Simulation summary

Crystal & Symmetry & Theory & Result \\
\hline
columbite manganese niobate & - & r²SCAN+U & effective electron mass in the b direction 6.9 mₑ; c-axis electron effective mass 17 mₑ; conduction-band effective mass along a 31 mₑ \\
MnAl2I2Br6 & C2/m & r²SCAN+U+rVV10 & electron eff. mass (3° off the (100) normal) 19 mₑ \\
CdBa$_2$SbP & P2$_1$/m & r²SCAN+rVV10 & electron eff. mass (13° off the (100) normal) 0.53 mₑ; effective electron mass in the b direction 0.55 mₑ; electron m* at 13° relative to the c axis 0.89 mₑ \\
CdSeCl & P2/m & r²SCAN+rVV10 & effective electron mass in the b direction 0.41 mₑ; electron effective mass along a direction 3° from [101] 0.46 mₑ; electron effective mass along a direction 18° from [10$\bar{1}$] 0.54 mₑ \\
TlHgIF2 & P21/m & r²SCAN+rVV10 & electron effective mass along a direction 7° from [101] 0.38 mₑ; electron effective mass at 23° from the a axis 0.53 mₑ; effective electron mass in the b direction 1.3 mₑ \\
Cs3ErSc2Te6 & C2/m & r²SCAN+rVV10 & conduction-band effective mass along a 0.50 mₑ; effective electron mass in the b direction 0.50 mₑ; effective electron mass along c* 0.76 mₑ \\
Na$_3$K$_2$H$_5$ & C2/m & r2SCAN meta-GGA & electron effective mass at 10° from the a axis 0.35 mₑ; effective mass of electrons in the plane perpendicular to that direction 0.91 mₑ \\
Sc$_6$BeBr$_{10}$ & P$\bar{1}$ & r²SCAN+rVV10 & electron effective mass at 4° from the b axis 1.1 mₑ; electron eff. mass (18° off the (100) normal) 2.5 mₑ; electron effective mass at 7° from c* 4.8 mₑ \\
C$_{10}$H$_{10}$N$_2$O$_3$ & P$\bar{1}$ & r²SCAN+rVV10 & effective electron mass in the b direction 1.8 mₑ; electron effective mass at 16° from c* 1.9 mₑ; electron eff. mass (15° off the (100) normal) 5.3 mₑ \\
Ho$_3$Li$_4$SbSe$_8$ & R$\bar{3}$m & r2SCAN meta-GGA & m$_e$* in the ab plane 0.50 mₑ; c-axis electron effective mass 0.74 mₑ \\
Zn$_2$KCs$_3$Br$_8$ & P$\bar{3}$m1 & r²SCAN+rVV10 & m$_e$* in the ab plane 0.36 mₑ; c-axis electron effective mass 0.39 mₑ \\
Ba$_2$SiP$_2$ & P2$_1$/c & r²SCAN+rVV10 & effective electron mass along c* 0.32 mₑ; effective electron mass in the b direction 0.53 mₑ; conduction-band effective mass along a 0.75 mₑ \\
Sr2LaNbN4 & Pmn21 & r2SCAN meta-GGA & c-axis electron effective mass 0.60 mₑ; effective electron mass in the b direction 1.0 mₑ; conduction-band effective mass along a 1.6 mₑ \\
LiNaRb$_2$S$_2$ & Ibam & r²SCAN+rVV10 & effective electron mass in the b direction 0.31 mₑ; conduction-band effective mass along a 0.33 mₑ; c-axis electron effective mass 0.35 mₑ \\
NiF$_3$ (nickel trifluoride) & C2/m & r²SCAN+U+rVV10 & [101]-direction electron mass 2.3 mₑ; effective electron mass in the b direction 5.1 mₑ \\
ThSm$_3$K$_3$Se$_8$ & R$\bar{3}$m & r²SCAN+rVV10 & m$_e$* in the ab plane 0.64 mₑ; c-axis electron effective mass 0.90 mₑ \\